First-principles data

Q: What does r2SCAN give for N-site Si (Si(N)) (next to 2 In and 4 Sc) in orthorhombic In2Sc2YN5 (Immm, no. 71) (4% Si-doped)?
A: The net spin magnetisation per cell is 1 μ_B and the maximum local spin moment is 0.239 μ_B.

Q: What does PBE give for Sb substituting for Se in a sheet of GeSe (1 in 18) (remark: doubtful)?
A: The net spin magnetisation per cell is 0.409 μ_B and the maximum local spin moment is 0.024 μ_B.

Task: estimate the WC result for N-site C (C(N)) (site 4 of 4) in monoclinic ZnMgSi2N4 (P21, no. 4) (12.5% C-doped).
Answer: net spin magnetisation per cell 1 μ_B and maximum local spin moment 0.345 μ_B

Q: What does LDA give for Cl-site S (S(Cl)) in rhombohedral ZrNCl (R-3m, no. 166) (on 1 of 8 sublattice sites)?
A: The net spin magnetisation per cell is 0.925 μ_B and the maximum local spin moment is 0.335 μ_B.